{"compound": "AgIn₂Po₃I", "space_group": "Cm", "method": "HSE06", "calculated band gap E_g [eV]": 0.58}
{"compound": "NaAgZrTe3", "space_group": "P21/m", "method": "HSE06", "calculated band gap E_g [eV]": 0.51}